Computed values

Calculations on the Cl_Si substitutional defect at the (111) twin boundary of MnP-type NiSi (0.88 solutes per nm² of boundary) with r2SCAN yield a minimum Cl-Ni distance of 2.25 Å and a normal expansion relative to the clean grain boundary of 0.06 Å.